DFT results

Compound, Space group, Case, Functional, Remark, Total magnetic moment per atom [μ_B/atom]
KNaMnH6, "F-43m, #216", -, LDA (VWN), -, 0.33
MgCrF6, "P312, #149", "(11-20) surface plane, 12.0 Å film", hybrid DFT (HSE06), -, 0.25
Sc2Mn2CSi2, I4/mmm, -, DFT (r2SCAN), -, 1.06
MnRh5In4, "P4/mmm, #123", "(101) surface plane, 12.4 Å film", DFT (r2SCAN), -, 0.48
Co3Cu4, "I4mm, #107", "(100) surface plane, 5.0 Å film", DFT-PBEsol, -, 0.75
CrAl, -, "thin film exposing the (110) face, about 11 Å thick, with Zn for the outermost Al", DFT (LDA), doubtful, 0.23
Ti5Zn4Al, "P4/mmm, #123", "(110) surface plane, 7.9 Å film", DFT-PBEsol, doubtful, 0.20
Fe2PdMn3Ni9, "Imm2, #44", -, DFT (r2SCAN), -, 1.57
MnPd4Zn3, "Pmmm, #47", -, HISS, -, 0.61
Pt2Co5Cu, "Cmmm, #65", -, DFT-PBEsol, -, 1.14
V4CoRu3, "Im-3m, #229", -, DFT-PBEsol, -, 0.40
Cu3Co2Pt4, "C2/m, #12", -, GAM, -, 0.59
MoCo2Al, Fm-3m, "(110) surface, 4.1 Å film", DFT-PBEsol, -, 0.11
Hf2VPt, "P4/mmm, #123", "(110) surface plane, 6.9 Å film", DFT-PBEsol, doubtful, 0.42
Sc6IrCo5, "Cmmm, #65", "(010) surface plane, 13.1 Å film", DFT (r2SCAN), -, 0.19
IrCo, P-6m2, "(11-20) surface, 7.9 Å film", r2SCAN+rVV10, -, 1.35
IrCo4, "I4/m, #87", -, DFT-PBEsol, -, 1.01
CrPt5, P4/mmm, "(110) surface, 7.7 Å film", DFT-PBEsol, "doubtful: the cells may be in different spin or electronic states, so their differences needn't come from the stated change", 0.04
NpI3, "Cmcm, #63", "2D sheet, 2 layers", r2SCAN+D3(BJ), -, 1.00
DyCu2Si2, "I4/mmm, #139", "(100) surface plane, 5.9 Å film", DFT (r2SCAN), doubtful: the cell isn't fully relaxed, 0.96
Ru4Co4Si3Ge, Pm, -, DFT-PBEsol, -, 0.03
PdAu4In, -, "thin film exposing the (100) face, about 9 Å thick (on the ordered crystal's own axes), with Ni for the outermost Au", hybrid DFT (HSE06), -, 0.33
RhPt2Zn, R-3m, "(11-20) surface, 9.6 Å film", HISS, -, 0.49
NaLi3Mn2Br4Cl4, "Pm, #6", -, DFT (r2SCAN), -, 0.71
ScVFe2, "P4/mmm, #123", "(110) surface plane, 6.2 Å film", WC, doubtful, 0.39
CuAsF5, "C2/c, #15", "2D sheet, 2 layers", r2SCAN+D3(BJ), not the ground state, 0.14
ilmenite-type CoTiO3, -, -, DFT (r2SCAN), -, 0.60
Rh4Co6NiRu, "P-1, #2", -, DFT (r2SCAN), -, 1.35
Co2Ag2Cu, "C2/m, #12", -, optPBE-vdW, -, 0.64
UIrSn, "P-62m, #189", "(10-10) surface plane, 18.9 Å film", DFT (LDA), -, 0.69
Ca2MgCoRh, "C2/c, #15", -, optB88-vdW, -, 0.21
CoCu2Al3, "P3m1, #156", "(11-20) surface plane, 6.8 Å film", hybrid DFT (HSE06), -, 0.27